| formula | system | theory | remark | result |
|---|---|---|---|---|
| glassy GeSe2 | one CO2 molecule, saddle-point configuration at one amorphous cell's bottleneck, nearest atom 2.62 Å from the bottleneck center in the gas-free matrix, minimum penetrant–matrix distance O–Se 2.85 Å | r2SCAN+rVV10 | a learned potential made the glass; the top is approximate, as no saddle converged | Bader charge of the molecule -0.06 e; longest bond length in the molecule 1.171 Å; largest displacement of an atom of the glass 0.47 Å; strain energy of the glass 0.26 eV |
| amorphous La2Si2O7 | one triplet O2 molecule, at one cell's lowest site, centred 1.63 Å from the nearest atom of the undisturbed glass, closest contact O to O 2.64 Å, at rest | r2SCAN+rVV10 | a learned potential made the glass; bonds of the glass change; the search can miss sites where the gas takes an electron or reacts | Bader charge of the molecule -0.14 e; share of the free molecule's spin that stays on it 0.93; bond length in the molecule 1.235 Å; largest displacement of an atom of the glass 1.75 Å; strain energy of the glass 0.63 eV; strain energy that stays once the gas is removed 0.36 eV |